DFT results

compound  space group  theory  specific heat capacity at constant volume cV (T = 298 K) [kJ/(kg K)]
Na3MoO4Cl  P4/nmm  r2SCAN meta-GGA  0.698
Ba2MgC6O6N6  R-3  r2SCAN meta-GGA  0.518
EuSnF7  P21  r2SCAN meta-GGA  0.472
monoclinic Ba2CoSi2O7  -  r²SCAN+U  0.430
Ag2Mg2TeO6  C2/m, no. 12  r2SCAN meta-GGA  0.426
cubic perovskite RbPdF3  -  r2SCAN meta-GGA  0.457
cubic K2SiF6  Fm-3m, no. 225  r2SCAN meta-GGA  0.807
Co2B2O5  P-1, no. 2  r²SCAN+U  0.649
Mn3In2Cl8  C2/m, no. 12  r²SCAN+U+rVV10  0.457
LaPaN2Te  I4mm, no. 107  r2SCAN meta-GGA  0.203
GdFe(CN)6·4H2O  Cmcm, no. 63  r²SCAN+rVV10  0.887
NH4Be2(BO3)F2  R3, no. 146  r²SCAN+rVV10  1.20
MgBeSn2As4  I-4, no. 82  r²SCAN+rVV10  0.316
Al2CO  Pna21, no. 33  r2SCAN meta-GGA  0.798
C8H4N2O2  P21/c, no. 14  r²SCAN+rVV10  0.931
Na2ZnSiO4  Pc  r2SCAN meta-GGA  0.726